First-principles data

According to optB88-vdW//r2SCAN+rVV10, the reaction O-H* + ZrCp(NMe2)3 → O-Zr(C5H5)(NMe2)2* + HNMe2 (ZrCp(NMe2)3 = (cyclopentadienyl)tris(dimethylamido)zirconium) at a full inhibitor layer of butanethiol (bound by BuSH + OH* → C4H9S* + H2O; 3.3 per nm²), less one molecule per cell, on amorphous HfO2 with 6.7 OH per nm² (1.19 nm² cell) (remark: not checked against measurements; an unconfirmed saddle; one patch of a glass that a learned potential made) has an apparent activation energy relative to the separated reactants of -0.82 eV and an Ea from the adsorbed state of 0.46 eV.

According to transition-state theory on rev-vdW-DF2//r2SCAN+rVV10, RuO4 adsorbed on a full inhibitor layer of butyltrihydroxysilane (bound by Si(nBu)(OH)3 → SiC4H11O3* + ½ H2; 5.1 per nm²) on bare Ru(0001) surface (1.57 nm² surface unit cell, gas-phase pressure of 10 Pa) (remark: not checked against measurements; the adsorbed precursor is ionized, so this holds only at about one per cell; with estimated vibrations) has a lg θeq for molecular adsorption at 250 °C, with no reactions considered of -5.0.

According to r2SCAN+rVV10, the reaction Ru(EtCp)2 → C14H17Ru* + H* (by C-H scission; Ru(EtCp)2 = bis(ethylcyclopentadienyl)ruthenium) at a full inhibitor layer of butanoic acid (bound by nPrCOOH → C4H7O2* + ½ H2; 6.1 per nm²), less one molecule per cell, on bare Cu(111) surface (supercell area of 1.48 nm²) (remark: an unconfirmed saddle; the inhibitors move aside, over an unknown barrier) has a C–H distance between the reacting atoms in the transition state of 1.84 angstrom, a H–Cu distance between the reacting atoms in the transition state of 1.82 angstrom and a C–Cu distance between the reacting atoms in the transition state of 2.20 angstrom.

According to transition-state theory on HSE06-D3(BJ)//r2SCAN+rVV10, the reaction Mo(CO)3(cht·H)* + H2 → Mo(CO)2(cht·H)(H2)* + CO on methylated amorphous SiO2 (a model of SiOCH), with 2.8 Si-CH3 and 1.4 OH per nm², carrying the product of O-H* + Mo(cht)(CO)3 → O-Mo(CO)3(cht·H)* (1.45 nm² surface unit cell, gas-phase pressure of 10 Pa) (remark: not checked against measurements; an unconfirmed saddle; one patch of a glass that a learned potential made; the ligand could probably leave far faster unaided; the precursor's own reaction is doubtful; the slab may have a lower form; with estimated vibrations) has a log10 of the rate constant from the adsorbed state in s⁻¹ at 250 °C of 1.5.

According to transition-state theory on r2SCAN+rVV10, the reaction C8H10N* + H2 → PhNMe2 + H* at a full inhibitor layer of N,N-dimethylaniline (bound by PhNMe2 → C8H10N* + ½ H2; 2.2 per nm²) on pristine TiN(100) (1.78 nm² surface unit cell, gas-phase pressure of 10 Pa) (remark: this method missed its lab check on layers' densities and losses) has an Arrhenius activation energy for reaction from the adsorbed state (250 °C) of 0.64 eV, a log10 of the prefactor of the reaction from the adsorbed state in s⁻¹ at 250 °C of 9.9, a log10 of the rate constant from the adsorbed state in s⁻¹ at 250 °C of 3.8, a log10 of the reverse rate constant in s⁻¹ at 250 °C of 5.2, an activation energy from the local Arrhenius slope for gaseous product desorption at 250 °C of 1.44 eV and a log10 of the pre-exponential of the product desorption step in s⁻¹ at 250 °C of 19.2.

According to HSE06-D3(BJ)//r2SCAN+rVV10, the reaction N-H* + Hf(NEtMe)4 → N-Hf(NEtMe)3* + HNEtMe (Hf(NEtMe)4 = tetrakis(ethylmethylamido)hafnium) on amorphous Si3N4 with 4.3 F and 4.3 NH per nm² (1.16 nm² cell) (remark: not checked against measurements; its edge-sharing tetrahedra may be unusually reactive; one patch of a glass that a learned potential made; the slab has a lower form) has an E(adsorbed products) − E(separated reactants) of -1.72 eV, a reaction energy from the separated reactants to the separated products of -1.29 eV and a desorption energy E_des of the gas-phase product of 0.44 eV.

At the transition-state theory on optB88-vdW//r2SCAN+rVV10 level, the reaction HfCp2Cl2 → Hf(C5H5)2Cl* + Cl* (HfCp2Cl2 = dichlorobis(cyclopentadienyl)hafnium) at a full inhibitor layer of butanethiol (bound by BuSH → C4H9S* + ½ H2; 6.1 per nm²) on bare W(110) (1.48 nm² cell, gas at 10 Pa) (remark: not checked against measurements; a structure isn't fully relaxed; a surface atom is drawn up, over an unknown barrier; from a constrained structure, not a true saddle; its electronic state is in doubt; the final products' energy is unknown; with estimated vibrations) shows a log₁₀ of the net reaction rate per surface site (s⁻¹) at 150 °C, side reactions ignored of -85.2, a log₁₀ of the net reaction rate per surface site (s⁻¹) at 250 °C, side reactions ignored of -69.3 and a log₁₀ of the net reaction rate per surface site (s⁻¹) at 350 °C, side reactions ignored of -58.4.

According to HSE06-D3(BJ)//r2SCAN+rVV10, the reaction C2H5O* + H2O → EtOH + OH* at a full inhibitor layer of ethanol (bound by EtOH + OH* → C2H5O* + H2O; 5.7 per nm²) on native cobalt oxide, modelled as wurtzite CoO(0001) with 5.7 bridging OH/nm² (supercell area of 1.40 nm²) (remark: r2SCAN+rVV10 missed its lab check on layers' densities and losses; includes a rearrangement of the surface; the reference surface relaxed to a lower form) has an Ea from the adsorbed state of 0.62 eV.

At the transition-state theory on optB88-vdW//r2SCAN+rVV10 level, bis(acetylacetonato)dioxomolybdenum adsorbed on a full inhibitor layer of acetylacetone (enol) (bound by Hacac + OH* → C5H7O2* + H2O; 3.6 per nm²), less one molecule per cell, on non-crystalline Al2O3 with 7.2 surface OH groups per square nanometer (supercell area of 1.11 nm²) (remark: not checked against measurements; crowded by its periodic images; one patch of a glass that a learned potential made; the slab has a lower form; with estimated vibrations) shows an Ea(molecular desorption, 250 °C) in the Arrhenius rate law of 1.28 eV, a log10(k_des/s⁻¹) for molecular desorption at 150 °C of 3.3, a log10(k_des/s⁻¹) for molecular desorption at 250 °C of 6.3 and a log10(k_des/s⁻¹) for molecular desorption at 350 °C of 8.2.

At the optB88-vdW//r2SCAN+rVV10 level, tetrakis(dimethylamido)hafnium adsorbed on a full inhibitor layer of pyridine (bound by pyridine → C5H4N* + ½ H2; 4.2 per nm²) on bare Pt(111) surface (supercell area of 1.67 nm²) (remark: not checked against measurements) shows an adsorption energy of the intact molecule, negative when bound of -0.87 eV.